Calculated properties

Calculations on the nickel rhodium phosphide NiRhP (space group P4/nmm) (r2SCAN lattice parameters and atomic positions) with r²SCAN + SOC + Boltzmann transport with a constant mean free path (remark: the same calculation in r2SCAN missed its lab check; a component's sign depends on the scattering that is assumed) yield an ordinary RH at 295 K (H ∥ a, low-field limit, negative if electron-like) of -2.50 ×10⁻¹⁰ m³/C, a low-field ordinary Hall coefficient RH at 295 K for B ∥ c of 1.37 ×10⁻¹⁰ m³/C and an ordinary RH at 295 K (low-field limit, directional average, negative if electron-like) of -1.21 ×10⁻¹⁰ m³/C.
Calculations on an O atom (bonded to 3 In and 1 Ga at 1.90 to 2.36 Å) in amorphous In-Ga oxide (In:Ga = 1:1) (defect-free, quenched sample 1) with LAK on r²SCAN geometries (remark: such values missed their lab check; a learned potential made the glass) yield a ¹⁷O NMR quadrupolar coupling parameter C_Q of -3.03 MHz.